DFT results

r2SCAN run on α-Al₂O₃ (#167), Zr_Al–Mg_Al finished: lowest energy found at a separation of 3.85 Å relative to the nearest-neighbor pair (charge state 0) = 0.15 eV
r2SCAN run on diamond cubic Si, Ga_Si–C_Si finished: lowest energy found at a separation of 3.85 Å relative to the nearest-neighbor pair (charge state -1) = 0.28 eV, lowest energy found at a separation of 4.52 Å relative to the nearest-neighbor pair (charge state -1) = 0.37 eV, lowest energy found at a separation of 5.45 Å relative to the nearest-neighbor pair (charge state -1) = 0.34 eV
r2SCAN run on diamond (C), B_C–As_C finished: lowest energy found at a separation of 2.52 Å relative to the nearest-neighbor pair (charge state 0) = -0.15 eV, lowest energy found at a separation of 2.95 Å relative to the nearest-neighbor pair (charge state 0) = -0.01 eV, lowest energy found at a separation of 3.56 Å relative to the nearest-neighbor pair (charge state 0) = 0.20 eV
r2SCAN run on alpha-GaN, Sn_Ga–Be_Ga finished: lowest energy found at a separation of 4.5 Å relative to the nearest-neighbor pair (charge state 0) = 0.19 eV